Simulation summary

vdW-DF3-opt1 gives the Cu_{Si} defect in hexagonal tungsten silicide in P6222 (sublattice concentration 1/18) (remark: doubtful: it includes the strain energy of another functional's geometry) a substitution energy of -0.1 eV. DFT (PBEsol) gives Ge substituting for B in Li2AlBS4 in I-4 (1 in 8) a substitution energy of 1.5 eV. r2SCAN meta-GGA predicts that the Mn_{Hf} defect in zircon-type hafnium(IV) silicate (sublattice concentration 1/6) has a substitution energy of 9.4 eV. HSE06+D3(BJ) predicts that the Sc_{Nb} defect (site 2 of 2) in NbSe2 (niobium(IV) selenide) in P63/mmc (sublattice concentration 1/12) (remark: doubtful: it includes the strain energy of another functional's geometry) has a substitution energy of -0.6 eV. MACE-MPA-0 (machine-learned potential) gives the Cd_{Ag} defect (site 3 of 3) in Ag5 Zr1 in P4/mmm (sublattice concentration 1/20) a substitution energy of -0.1 eV. MACE-MPA-0 (machine-learned potential) predicts that the As_{Fe} defect in hcp elemental iron in P63/mmc (sublattice concentration 1/36) has a substitution energy of 0.3 eV. DFT (PBEsol) gives the Ga_{Nb} defect (site 1 of 3) in Nb5Si3 (pentaniobium trisilicide) in Fmmm (sublattice concentration 1/20) a substitution energy of 1.9 eV. SOGGA11 gives the Fe_{Mo} defect (next to 2 S and 4 Te) in Mo3 S2 Te6 Ti1 in Pm (sublattice concentration 1/6) (remark: doubtful: it includes the strain energy of another functional's geometry) a substitution energy of 1.5 eV. r2SCAN-L gives the B_{Si} defect in wadsleyite (dimagnesium silicate) (sublattice concentration 1/4) (remark: doubtful: it includes the strain energy of another functional's geometry) a substitution energy of 4.4 eV. HSE06 hybrid DFT predicts that the In_{Nb} defect in N5 Nb4 in I4/m (sublattice concentration 1/16) has a substitution energy of 4.7 eV. PET-OMat-S (machine-learned potential) gives the Sr_{Cd} defect in Cd1 Cu2 Sn1 Te4 in I-42m (sublattice concentration 1/4) a substitution energy of -1.4 eV. r2SCAN+D3(BJ) predicts that the Zn_{Ca} defect in β-tricalcium dinitride (sublattice concentration 1/18) has a substitution energy of 1.6 eV. rev-vdW-DF2 gives the Ga_{Sn} defect in Pb1 Sn1 Te2 in Amm2 (sublattice concentration 1/6) a substitution energy of 0.6 eV. DFT (PBEsol) gives the Cu_{Ni} defect in B1 Ni1 Rh2 Y1 in P2/m (sublattice concentration 1/6) a substitution energy of 0.8 eV. DFT (PBEsol) gives the Mo_{Ti} defect (site 1 of 2) in Cr2 Hf1 N5 Ti2 in R3m (sublattice concentration 1/8) a substitution energy of 2.9 eV. HSE06 hybrid DFT predicts that the Cu_{Pd} defect (11-fold site) in P1 Pd2 in P31m (sublattice concentration 1/18) has a substitution energy of 0.9 eV. DFT-LDA predicts that the As_{S} defect (site 1 of 3) in tetragonal diindium trisulfide (sublattice concentration 1/24) (remark: doubtful: it includes the strain energy of another functional's geometry) has a substitution energy of 2.3 eV. HSE06 hybrid DFT predicts that Ta substituting for Hf (site 1 of 2) in Hf2InTe4 in P2/m (1 in 8) (remark: doubtful: it includes the strain energy of another functional's geometry) has a substitution energy of 1.9 eV. DFT-LDA gives the Lu_{Ti} defect in tetragonal perovskite lead(II) titanate (sublattice concentration 1/8) (remark: doubtful: it includes the strain energy of another functional's geometry) a substitution energy of 1.4 eV. HSE06 hybrid DFT gives the La_{Ba} defect in Ba2 Ga1 Sr1 in P4/mmm (sublattice concentration 1/16) (remark: doubtful: it includes the strain energy of another functional's geometry) a substitution energy of -0.1 eV. r2SCAN meta-GGA predicts that the Mo_{Fe} defect (15-fold site) in Fe5 Si3 in P63/mcm (sublattice concentration 1/20) (remark: doubtful: the cells may differ in a second way, such as a distortion that only some of them made, so their differences needn't come from the stated change) has a substitution energy of -0.2 eV. DFT (PBEsol) predicts that the Se_{Sb} defect in As3 Sb1 Si2 Zn2 in C2 (sublattice concentration 1/4) has a substitution energy of -0.1 eV. HSE06 hybrid DFT gives In substituting for Sn in Cu2ZnSnSSe3 in P1 (1 in 4) (remark: doubtful: it includes the strain energy of another functional's geometry) a substitution energy of 0.1 eV. DFT-LDA gives Ca substituting for In in Bi2Te3-type In2Te3 in R-3m (1 in 14) (remark: doubtful: it includes the strain energy of another functional's geometry) a substitution energy of -1.5 eV. r2SCAN meta-GGA predicts that the H_{O} defect (next to 1 V) in ZrV2O7 (zirconium pyrovanadate) in Pa-3 (sublattice concentration 1/28) has a substitution energy of 4.1 eV. MACE-MPA-0+D3(BJ) (machine-learned potential) predicts that the Bi_{Sn} defect in Ag2 Fe1 S4 Sn1 in Fmm2 (sublattice concentration 1/4) has a substitution energy of 0.6 eV. HSE06 hybrid DFT predicts that the Ga_{Si} defect in Ag2 Mg1 S4 Si1 in I-42m (sublattice concentration 1/4) (remark: doubtful: a missing or small moment may come from starting with too little spin, or none) has a substitution energy of 1.2 eV. TM gives the Pb_{Sn} defect (site 3 of 3) in Bi1 Se6 Sn5 in C2/m (sublattice concentration 1/20) (remark: doubtful: it includes the strain energy of another functional's geometry) a substitution energy of -0.1 eV. r2SCAN meta-GGA gives the S_{Br} defect (site 1 of 2) in Br6 Cs1 In2 Y1 in R3 (sublattice concentration 1/18) a substitution energy of 1.3 eV. MACE-MPA-0 (machine-learned potential) predicts that the Rb_{Cs} defect (3-fold site) in Cs4 In2 S5 in P-1 (sublattice concentration 1/16) has a substitution energy of 0.1 eV. PET-MAD-S 1.6 (machine-learned potential) predicts that the Au_{Pd} defect (next to 6 Pd, 1 Pt and 5 Sb) in Pd3 Pt1 Sb1 in C2/m (sublattice concentration 1/18) has a substitution energy of 0.6 eV. HSE06+D3(BJ) predicts that the As_{Bi} defect (next to 2 S and 4 Te) in Bi2 S1 Sb4 Te8 in P1 (sublattice concentration 1/4) (remark: doubtful: it includes the strain energy of another functional's geometry) has a substitution energy of 0.9 eV.